| Compound | Symmetry | System | Theory | Remark | Result |
|---|---|---|---|---|---|
| pyrite-type ruthenium(IV) sulfide | - | Cl_{S} | r2SCAN with HSE06 band edges | - | unpaired electrons (charge +1) 0.00; unpaired electrons (charge 0) 1 |
| D022 VNi3 | I4/mmm | (101) surface, ending in Ni over V | r²SCAN | - | work function 4.64 eV |
| cubic Sr11In7 | Fm-3m | antimony dissolved at low concentration | r²SCAN | it replaces In; with a chemical potential of -0.97 eV for the replaced atom | heat of solution from its element -2.85 eV |
| tetragonal BaZnAsF | P4/nmm | Pm_{Ba} | HSE06 | 4f levels left out | transition level above valence band (+1/0) 0.99 eV; transition level below conduction band (+1/0) 0.01 eV |
| defect chalcopyrite CdAl2Te4 | - | Li_{Cd}, in the growth that favours it most | r2SCAN+rVV10 with HSE06 band edges | further charges may be stable | formation energy with Fermi level at valence band top (charge 0) 0.81 eV; formation energy with Fermi level at valence band top (charge -1) 1.21 eV |
| tetragonal cadmium diarsenide (CdAs2) | I4_122 | v_{As}, in the growth that favours it most | r2SCAN+rVV10 with HSE06 band edges | - | formation energy with Fermi level in mid gap 1.32 eV |
| Ba2GeTe2Se2 | P21/m | (001) surface, ending in Ba over Te | r2SCAN+rVV10 | - | outer atoms move out from slab middle (Ba) -0.38 Å |
| Nb2GeSiSb2 | P-4m2 | (101) surface, ending in half a plane of Sb over Ge and, on the other side, ending in half a plane of Sb over Sb and Si | r²SCAN | - | mean surface energy 1.60 J/m²; mean tensile surface stress averaged over directions 1.9 N/m |